Calculated properties

bare Si0.5Ge0.5(100), with buckled dimers (p(2×2)), Sn atom (in C6H18N3Sn; bonded to 3 N, and to Ge of the surface) of reacted Sn(NMe2)4 (split into C6H18N3Sn (on Ge and Si) and C2H6N (on Si)), coverage 0.82 per nm² | PBEsol ΔSCF on r²SCAN+rVV10 geometries (remark: not checked against measurements; one random arrangement of the alloy; other products may be lower) | core-level Sn 3d5/2 binding-energy shift (relative to Sn bonded to 4 N in gaseous Sn(NMe2)4) -0.30 eV
hydroxylated rutile SnO2(110), with 4.7 terminal OH and 4.7 bridging OH per nm², surface Sn atom (bonded to 5 O, and to S of the adsorbate; 1.9 Å below the adsorbate-free surface's top heavy atom) beside the adsorbed product of the step OH* + H2S → SH* + H2O, coverage 0.78 per nm² | r²SCAN ΔSCF on r²SCAN+rVV10 geometries (remark: its lab check passed, but had no case like this; the product may have lower forms) | core-level Sn 3d5/2 binding-energy shift (relative to the substrate's own line) 0.08 eV | initial-state part of the Sn 3d5/2 shift (relative to the substrate's own line) 0.09 eV | final-state (screening) part of the Sn 3d5/2 shift (relative to the substrate's own line) -0.01 eV
hydroxylated α-cristobalite SiO2(101) (single silanols, 4.9 OH/nm²), Sn atom (bonded to 2 Cl, and to O of the surface) of intact adsorbed SnCl2, coverage 0.61 per nm² | HSE06 ΔSCF on r²SCAN+rVV10 geometries (remark: not checked against measurements) | core-level Sn 3d5/2 binding-energy shift (relative to Sn bonded to 2 Cl in gaseous SnCl2) -1.04 eV
hydroxyl-terminated wurtzite ZnO(0001) with bridging OH at a surface density of 5.6 nm⁻², Sn atom (in C3H9Sn; bonded to 3 C, and to O of the surface) of the adsorbed product of the step O-H* + SnMe4 → O-SnMe3* + CH4, coverage 0.92 per nm² | HSE06 ΔSCF on r²SCAN+rVV10 geometries (remark: not checked against measurements; the slab has an unscreened polarization field; the product may have lower forms) | core-level Sn 3d5/2 binding-energy shift (relative to Sn bonded to 4 C in gaseous SnMe4) -1.28 eV